Simulation summary

1. Ir(hfac)(CO)2* → Ir(CF3C(O)CC(CF3)O)(CO)2* + H* step on an iridium(111) surface precovered with 5.6 CO per nm², 1.61 nm² cell, hfac: hexafluoroacetylacetonate: harmonic transition-state theory on RPBE//rev-vdW-DF2 (remark: may be too fast, as any rise to the separated fragments isn't counted; the reactant is unbound in this method, so this means little) log10 of the forward rate constant in s⁻¹ (200 °C) 6.9, log10 of the forward rate constant in s⁻¹ (300 °C) 8.0, log10 of the forward rate constant in s⁻¹ (400 °C) 8.8
2. CH3CH(CH3)OH* → CH3CH(CH2)OH* + H* on Rh(111) at a MeCp precoverage of 1.9 nm⁻², periodic surface cell of 1.57 square nanometres: harmonic transition-state theory on optB88-vdW//rev-vdW-DF2 (remark: the same calculation in rev-vdW-DF2 missed its lab check on clean surfaces' barriers; may be too fast, as any rise to the separated fragments isn't counted) log10 of the forward rate constant in s⁻¹ (200 °C) 4.8, log10 of the forward rate constant in s⁻¹ (300 °C) 6.1, log10 of the forward rate constant in s⁻¹ (400 °C) 7.0
3. CH2CCH2* → CH2CCH* + H* on the Mo/Si-terminated (110) surface of tetragonal MoSi2: harmonic transition-state theory on r2SCAN+rVV10//rev-vdW-DF2 (remark: the same calculation in rev-vdW-DF2 missed its lab check on barriers) log10 of the forward rate constant in s⁻¹ (200 °C) 7.2, log10 of the forward rate constant in s⁻¹ (300 °C) 8.3, log10 of the forward rate constant in s⁻¹ (400 °C) 9.1, log10 of the backward rate constant in s⁻¹ (300 °C, per site at unit coverages) 8.9, log10 of the reaction probability per collision from the gas (300 °C) 0.0
4. Al(CH3)3F_ads + WOF3_ads → Al(CH3)2F_ads + WO(CH3)F3_ads over W(110): harmonic transition-state theory on optB88-vdW//rev-vdW-DF2 (remark: the same calculation in rev-vdW-DF2 missed its lab check on barriers; a pose with a barely broken bond is lower; a lower path, on which other bonds change too, may exist; further bonds break past the saddle) log10 of the forward rate constant in s⁻¹ (200 °C, per site at unit coverages) -1.5, log10 of the forward rate constant in s⁻¹ (300 °C, per site at unit coverages) 1.1, log10 of the forward rate constant in s⁻¹ (400 °C, per site at unit coverages) 2.9
5. the reaction SiBrI* → SiI* + Br* on Si-terminated Mo5Si3(110): harmonic transition-state theory on rev-vdW-DF2 (remark: this method missed its lab check on barriers) log10 of the forward rate constant in s⁻¹ (200 °C) 6.4, log10 of the forward rate constant in s⁻¹ (300 °C) 7.5, log10 of the forward rate constant in s⁻¹ (400 °C) 8.3, log10 of the backward rate constant in s⁻¹ (300 °C, per site at unit coverages) 3.4
6. surface reaction SiBrCl3* → SiBrCl2* + Cl* over ZrSi2(021), Si-terminated, axes c < a < b: harmonic transition-state theory on r2SCAN+rVV10//rev-vdW-DF2 (remark: the same calculation in rev-vdW-DF2 missed its lab check on barriers; DFT didn't follow the whole path) log10 of the forward rate constant in s⁻¹ (200 °C) 9.3, log10 of the forward rate constant in s⁻¹ (300 °C) 9.8, log10 of the forward rate constant in s⁻¹ (400 °C) 10.2, log10 of the backward rate constant in s⁻¹ (300 °C, per site at unit coverages) -5.9, log10 of the reaction probability per collision from the gas (300 °C) -3.5
7. reaction Si2Cl6* → 2 SiCl3* on Ni-terminated δ-Ni2Si(100) (axes b < a < c) precovered with 3.8 CO per nm², periodic surface cell of 1.05 square nanometres: harmonic transition-state theory on rev-vdW-DF2 (remark: this method missed its lab check on clean surfaces' barriers; the layer rearranges into a higher form than its reference, and a lower one may exist; DFT didn't follow the whole path; may be too fast, as any rise to the separated fragments isn't counted) log10 of the forward rate constant in s⁻¹ (200 °C) -0.4, log10 of the forward rate constant in s⁻¹ (300 °C) 1.8, log10 of the forward rate constant in s⁻¹ (400 °C) 3.4, log10 of the reaction probability per collision from the gas (300 °C, if the layer doesn't block it) -10.0
8. (CH3)2NNH2* fragmentation step giving N(CH3)2* + NH2* on an Pt(111) slab: harmonic transition-state theory on RPBE//rev-vdW-DF2 (remark: no saddle was found on the path) log10 of the forward rate constant in s⁻¹ (200 °C) 6.9, log10 of the forward rate constant in s⁻¹ (300 °C) 8.3, log10 of the forward rate constant in s⁻¹ (400 °C) 9.3, log10 of the backward rate constant in s⁻¹ (300 °C, per site at unit coverages) 8.9, log10 of the reaction probability per collision from the gas (300 °C) -4.2
9. the reaction CH3CH* → CH3* + CH* on Hf/N-terminated HfN(100): harmonic transition-state theory on r2SCAN+rVV10//rev-vdW-DF2 (remark: the same calculation in rev-vdW-DF2 missed its lab check on barriers) log10 of the forward rate constant in s⁻¹ (200 °C) -7.9, log10 of the forward rate constant in s⁻¹ (300 °C) -4.3, log10 of the forward rate constant in s⁻¹ (400 °C) -1.7, log10 of the backward rate constant in s⁻¹ (300 °C, per site at unit coverages) -4.5
10. AlH2Cl* → AlHCl* + H* on the Al-terminated NiAl(100) surface: harmonic transition-state theory on rev-vdW-DF2 (remark: this method missed its lab check on barriers) log10 of the forward rate constant in s⁻¹ (200 °C) 9.4, log10 of the forward rate constant in s⁻¹ (300 °C) 10.1, log10 of the forward rate constant in s⁻¹ (400 °C) 10.6, log10 of the backward rate constant in s⁻¹ (300 °C, per site at unit coverages) 8.3, log10 of the reaction probability per collision from the gas (300 °C) 0.0
11. reaction Ti(N(CH3)2)2Cl2* → Ti(CH3NCH2)(N(CH3)2)Cl2* + H* on Si-terminated C54-TiSi2(111) precovered with 8.8 Cl per nm², periodic surface cell of 1.36 square nanometres: harmonic transition-state theory on optB88-vdW//rev-vdW-DF2 (remark: the same calculation in rev-vdW-DF2 missed its lab check on clean surfaces' barriers; the surface itself rearranges; the layer rearranges into a lower form than its reference; the barrier may be too high, as the path starts above the reactants' lowest state; counts from the reactant's rearranged layer; the top may be too high, as its layer is in a higher form than the reactant's; the search may have missed a lower arrangement of the layer; may include a further rebuilding of the surface; may be too fast, as any rise to the separated fragments isn't counted) log10 of the forward rate constant in s⁻¹ (200 °C) -2.3, log10 of the forward rate constant in s⁻¹ (300 °C) 0.2, log10 of the forward rate constant in s⁻¹ (400 °C) 2.0
12. reaction Sc(Me-amd)Cp2* → Sc(cyclo[CCHCHCHCH])(Me-amd)(Cp)* + H* on Al/Sc-terminated Al3Sc(111) precovered with 2.0 Me-amd per nm², 2.03 nm² cell, Me-amd: N,N'-dimethylacetamidinate: harmonic transition-state theory on RPBE//rev-vdW-DF2 (remark: may be too fast, as any rise to the separated fragments isn't counted; the reactant is unbound in this method, so this means little) log10 of the forward rate constant in s⁻¹ (200 °C) -6.4, log10 of the forward rate constant in s⁻¹ (300 °C) -3.2, log10 of the forward rate constant in s⁻¹ (400 °C) -0.9